crystal; functional; remark; κAF(300 K) [W/m-K]; 300 K thermal diffusivity [mm²/s]
amorphous Zr51Si49 oxide; r²SCAN+rVV10; "a learned potential made the glass; this method failed its lab check; its conductivities tend to be low"; 0.800; 0.382